Simulation summary

DD-r²SCANH with spin-orbit coupling gives wurtz-kesterite copper zinc silicon sulfide a calculated band gap of 3.2 eV. Experimentally, Cu2ZnSiS4 (α, orthorhombic) has a band gap of 3.04 eV.
HSE06 predicts that Ba3Ga2N4 (space group No. 52) has a magnetic moment of 0.0 μB/atom.
r2SCAN predicts that PbIn2O5 (space group No. 63) has a volume per atom of 15 Å^3/atom.
r²SCAN+rVV10 predicts that Hg4SeS3 (space group No. 215) has an E_form of -0.2 eV atom⁻¹.